Computed values

HSE06 predicts that triclinic Sn4K2SeS7 (P1) (+3% biaxial strain in the (010) plane) has an a-axis length of 6.523 Å, a lattice constant b of 7.258 Å, a c-axis lattice parameter of 10.12 Å, a crystallographic density Dx of 3.130 g/cc, an average nearest-neighbor distance of 2.526 Å and a smallest first-neighbour distance of potassium of 3.242 Å.

optB86b-vdW predicts that tetragonal ordered MnIn0.5Al0.5 (P4/mmm) has a density of states within about 0.2 eV of the Fermi energy of 0.451 states/eV per atom, a mean Fermi speed of 4.176 10⁵ m/s and a near-EF spin polarization of -26.32 %.

r2SCAN-L gives Ni5In2 (Cccm) (remark: doubtful: it includes the strain energy of another functional's geometry) a formation energy of -0.09 eV per atom.

r2SCAN gives monoclinic Al2InGaN4 (C2/m) (+0.75% uniaxial strain along [001]) a calculated energy gap of 2.66 eV.